First-principles data

crystal  space group  method  result
CsAgHgSe2  #67  r²SCAN+rVV10  mean atoms-in-molecules (AIM) charge on Cs 0.81 e; mean atoms-in-molecules (AIM) charge on Ag 0.20 e; mean atoms-in-molecules (AIM) charge on Hg 0.37 e; mean atoms-in-molecules (AIM) charge on Se -0.69 e
Ti2TaPt  P42/mmc  r2SCAN meta-GGA  mean atoms-in-molecules (AIM) charge on Ti 1.03 e; mean atoms-in-molecules (AIM) charge on Ta 0.49 e; mean atoms-in-molecules (AIM) charge on Pt -2.55 e
Mg14ZnAl  #38  r2SCAN meta-GGA  mean atoms-in-molecules (AIM) charge on Zn -2.92 e; mean atoms-in-molecules (AIM) charge on Al -3.16 e
Sc2Ir3Al9  #15  r2SCAN meta-GGA  mean atoms-in-molecules (AIM) charge on Sc 1.50 e; mean atoms-in-molecules (AIM) charge on Ir -5.30 e; mean atoms-in-molecules (AIM) charge on Al 1.43 e
Cu5Zn3  #123  r2SCAN meta-GGA  mean atoms-in-molecules (AIM) charge on Cu -0.11 e; mean atoms-in-molecules (AIM) charge on Zn 0.19 e
Lu3CuO6  #2  r2SCAN meta-GGA  mean atoms-in-molecules (AIM) charge on Lu 2.20 e; mean atoms-in-molecules (AIM) charge on Cu 1.26 e; mean atoms-in-molecules (AIM) charge on O -1.31 e
C8H10FNO4  C2  r²SCAN+rVV10  mean atoms-in-molecules (AIM) charge on C 0.52 e; mean atoms-in-molecules (AIM) charge on H 0.27 e; mean atoms-in-molecules (AIM) charge on O -1.26 e; mean atoms-in-molecules (AIM) charge on N -1.17 e; mean atoms-in-molecules (AIM) charge on F -0.69 e
C12H12N2O5  P-1  r²SCAN+rVV10  mean atoms-in-molecules (AIM) charge on C 0.38 e; mean atoms-in-molecules (AIM) charge on H 0.08 e; mean atoms-in-molecules (AIM) charge on O -0.92 e; mean atoms-in-molecules (AIM) charge on N -0.48 e